When RbVMnO₆ (Imma) is calculated with LDA, the volume is 12.4 Å³ per atom.
We ran Stillinger-Weber (force field) on ordered HgS₀.₆Se₀.₄ (R3m) and found that its bulk modulus is 61 GPa.